Computed values

Calculations on Ag_i diffusion in rock-salt magnesium oxide [Fm-3m] (q=+1) with DFT-HSE06 yield a migration barrier (in all three dimensions) of 0.12 eV.
With CCSD(T) embedded in RPA+, we obtain for Mn_i diffusion in anatase titanium dioxide (q=+3, unpaired electrons: 4) (remark: this method missed its lab check) a migration barrier (in all three dimensions) of 1.02 eV.
Calculations on magnesium vacancy diffusion in low-pressure magnesium boron nitride (ion charge: 2, path: the easiest) with r²SCAN on a learned potential's paths yield a migration barrier of 1.05 eV.
Calculations on Na_i diffusion in zinc-blende gallium antimonide [F-43m] (q=+1) with DFT-HSE06 yield a migration barrier (in all three dimensions) of 0.93 eV.
With DFT-r2SCAN, we obtain for Ru_i diffusion in corundum alumina (q=+2) (remark: At the highest saddle the closed shell isn't the lowest electronic state; this method missed its lab check) a migration barrier (along [0 0 1]) of 4.76 eV.
With RPA+ on HSE06's orbitals, we obtain for migration of the Ge_Ga–V_Ga pair in zinc-blende gallium phosphide (q=-2) (remark: this method missed its lab check) a migration barrier (in all three dimensions) of 2.41 eV.
Calculations on Ba migration by the vacancy mechanism in Ba4Nb2O9 [P63/m] (charge: 2, path: the easiest) with r²SCAN on a learned potential's paths yield a migration barrier of 0.97 eV.
Calculations on migration of the Sn_Y–V_Y pair in rhombohedral yttrium oxyfluoride (q=-2) with DFT-r2SCAN (remark: this method missed its lab check) yield a migration barrier (within the (0 0 1) plane) of 3.24 eV.
With DFT-HSE06, we obtain for W_i diffusion in zinc-blende boron nitride [F-43m] (q=+2) a migration barrier (in all three dimensions) of 2.15 eV.
With DFT-r2SCAN, we obtain for oxygen vacancy diffusion in rhombohedral lanthanum aluminate (q=+2) (remark: not checked against measurements) a migration barrier (one hop, over the shortest distance, 2.68 Å) of 0.68 eV.
With DFT-r2SCAN, we obtain for H_i diffusion in bcc tungsten [Im-3m] a migration barrier (in all three dimensions) of 0.22 eV.
With RPA+ on HSE06's orbitals, we obtain for As_i diffusion in β-silicon nitride (q=+1) (remark: In this method r2SCAN's two structures are level within 0.03 eV, so they probably aren't its own minimum and saddle, and its own barrier may be higher; this method missed its lab check) a migration barrier (along [0 0 1]) of 0.01 eV.
Calculations on Co migration by the interstitial mechanism in HfZrO4 [Pc] (ordered ferroelectric, charge 0, unpaired electrons: 1) with DFT-HSE06 yield a migration barrier (along [1 0 0]) of 1.67 eV.
Calculations on Hf_i diffusion in monoclinic zirconia [P21/c] (q=+4) with DFT-HSE06 yield a migration barrier (along [1 0 0]) of 2.09 eV.
With DFT-r2SCAN, we obtain for O_i diffusion in 4H-silicon carbide [P63mc] (q=-2) a migration barrier (within the (0 0 1) plane) of 2.98 eV and a upper bound on the migration barrier (in all three dimensions) of 3.20 eV.
With r²SCAN on a learned potential's paths, we obtain for strontium vacancy diffusion in rock-salt strontium oxide (ion charge: 2, path: the easiest) a migration barrier of 1.76 eV.
With RPA+ on r²SCAN's orbitals, we obtain for F migration by the interstitial mechanism in GaAs (zinc-blende, charge -1) (remark: not checked against measurements) a migration barrier (in all three dimensions) of 1.07 eV.
With r²SCAN on a learned potential's paths, we obtain for vanadium vacancy diffusion in A15 V3Au (path: the easiest) a migration barrier of 0.99 eV.
With RPA+ on HSE06's orbitals, we obtain for La migration by the interstitial mechanism in HfSiO4 (zircon-type, charge +3) (remark: this method missed its lab check) a migration barrier (along [0 0 1]) of 2.05 eV.
Calculations on migration of the F_O–V_O pair in bixbyite yttrium oxide (q=+3) with DFT-r2SCAN (remark: The guest and the vacancy have formal charges of one sign, so they may repel, and be kept together only by the definition; this method missed its lab check) yield a migration barrier (in all three dimensions) of 1.11 eV.
Calculations on La_i diffusion in diamond-cubic silicon (q=+3) with RPA+ on HSE06's orbitals (remark: At the highest saddle the closed shell isn't the lowest electronic state; If the spin changes on the way, to 2 unpaired electrons, the barrier in r2SCAN could be as low as 0.94 eV; If the spin changes on the way, to 2 unpaired electrons, the barrier in HSE06 could be as low as 1.17 eV; The program warned of gap_may_close) yield a migration barrier (in all three dimensions) of 1.17 eV.
With DFT-r2SCAN, we obtain for migration of the In_Ta–V_Ta pair in bcc tantalum [Im-3m] a migration barrier (in all three dimensions) of 0.98 eV, a top of the highest hop in which the guest moves of 0.75 eV, an activation energy of diffusion of 3.77 eV, a vacancy formation energy of 3.05 eV and a solute-vacancy binding energy (positive if they attract) of 0.25 eV.
With DFT-HSE06, we obtain for Ca_i diffusion in zinc-blende cadmium telluride (q=+2) (remark: this method missed its lab check) a migration barrier (in all three dimensions) of 1.09 eV.
With HSE06 on a learned potential's paths, we obtain for Sr migration by the vacancy mechanism in Sr2Zr7O16 [R-3] (charge: 2, path: the easiest) a migration barrier of 1.42 eV.
With CCSD(T) embedded in RPA+, we obtain for barium vacancy diffusion in rock-salt barium oxide (q=-2) (remark: not checked against measurements) a migration barrier (one hop, over the shortest distance, 3.92 Å) of 1.44 eV.
Calculations on Al migration by the interstitial mechanism in HfO2 (polar orthorhombic, charge +3) with RPA+ on r²SCAN's orbitals (remark: 1 of the search's elastic bands or relaxations gave no result, which could hide a lower path; this method missed its lab check) yield a migration barrier (along [0 0 1]) of 2.11 eV.
Calculations on Ba_i diffusion in BaBiO(BO3) [Pnma] (ion charge: 2, path: the easiest) with r²SCAN on a learned potential's paths yield a migration barrier of 0.17 eV.
Calculations on S_i diffusion in zircon-type ZrSiO4 [I41/amd] (q=+2) with DFT-r2SCAN yield a migration barrier (along [0 0 1]) of 1.51 eV and a upper bound on the migration barrier (in all three dimensions) of 2.01 eV.
Calculations on Cl migration by the vacancy mechanism in SrTiO3 (tetragonal, on O's site, paired with a vacancy of O, charge +3) with DFT-r2SCAN (remark: The guest and the vacancy have formal charges of one sign, so they may repel, and be kept together only by the definition; this method missed its lab check) yield a migration barrier (in all three dimensions) of 0.59 eV.
Calculations on P migration by the interstitial mechanism in SiGe (ordered zinc-blende, charge -1) with CCSD(T) embedded in RPA+ (remark: The region's orbitals weren't clearly set apart from the rest in both structures, so the two regions may not be alike; The program warned of embedding_orbital_count_uncertain) yield a migration barrier (in all three dimensions) of 0.62 eV.
With r²SCAN on a learned potential's paths, we obtain for copper vacancy diffusion in Cu3Nb2O8 [P-1] (ion charge: 2, path: the easiest) a migration barrier of 0.80 eV.
With DFT-HSE06, we obtain for Sb_i diffusion in ordered zinc-blende In0.5Ga0.5As (q=+1) (remark: The search reached its limit of time before it had tried every likely hop, so a lower path is likelier than usual) a migration barrier (along [1 0 0]) of 1.00 eV.